gaseous Ni(acac)2 (acac: acetylacetonate) was studied in r²SCAN-D4//ωB97X-D3(BJ) (remark: a ground state's spin is unsure), where its E_S − E_T equals -16.6 kJ mol⁻¹.
gaseous Ir(CH3)Cl2 was studied in ωB97M-V//ωB97X-D3(BJ) (remark: the singlet is spin-contaminated, so the true gap may be twice this; strong spin-orbit coupling is left out), where its E_S − E_T equals 28.9 kJ mol⁻¹.
gaseous RhCl2I was studied in PW6B95-D3(BJ)//ωB97X-D3(BJ), where its E_S − E_T equals 11.7 kJ mol⁻¹.
Within PBE0-D3(BJ)//ωB97X-D3(BJ), gaseous WH2(SiH3)Cp (remark: a ground state's spin is unsure; strong spin-orbit coupling is left out) is found to have an E_S − E_T of 9.3 kJ mol⁻¹.
Within ωB97M-V//ωB97X-D3(BJ), gaseous Co(NH2)(CO)2 (remark: the singlet is spin-contaminated, so the true gap may be twice this; a ground state's spin is unsure) is found to have an E_S − E_T of 24.8 kJ mol⁻¹.
gaseous RuO(C2H5)Cp(CO) was studied in r²SCAN-D4//ωB97X-D3(BJ) (remark: the singlet is spin-contaminated, so the true gap may be twice this), where its E_S − E_T equals 7.9 kJ mol⁻¹.
Within r²SCAN-D4//ωB97X-D3(BJ), gaseous CoH(CO)2 (remark: the singlet is spin-contaminated, so the true gap may be twice this) is found to have an E_S − E_T of 19.5 kJ mol⁻¹.
gaseous Mo(SiH3O)(OH)Cl2 was studied in PW6B95-D3(BJ)//ωB97X-D3(BJ) (remark: the singlet is spin-contaminated, so the true gap may be twice this), where its E_S − E_T equals 31.7 kJ mol⁻¹.
Within PW6B95-D3(BJ)//ωB97X-D3(BJ), gaseous IrCl3 (remark: strong spin-orbit coupling is left out) is found to have an E_S − E_T of 18.3 kJ mol⁻¹.
gaseous NiH(EtCp) was studied in PW6B95-D3(BJ)//ωB97X-D3(BJ) (remark: the singlet is spin-contaminated, so the true gap may be twice this), where its E_S − E_T equals 33.9 kJ mol⁻¹.
Within r²SCAN-D4//ωB97X-D3(BJ), gaseous Mo(N(CH3)2)3(SiH3) (remark: a ground state's spin is unsure) is found to have an E_S − E_T of 5.7 kJ mol⁻¹.
gaseous MoF4 was studied in ωB97M-V//ωB97X-D3(BJ) (remark: the singlet is spin-contaminated, so the true gap may be twice this), where its E_S − E_T equals 38.1 kJ mol⁻¹.
Within ωB97M-V//ωB97X-D3(BJ), gaseous RhF5 (remark: the singlet is spin-contaminated, so the true gap may be twice this) is found to have an E_S − E_T of 26.6 kJ mol⁻¹.
Within ωB97M-V//ωB97X-D3(BJ), gaseous Ir(C2H5)Cl2 (remark: a species has a lower, rearranged form; strong spin-orbit coupling is left out) is found to have an E_S − E_T of 2.0 kJ mol⁻¹.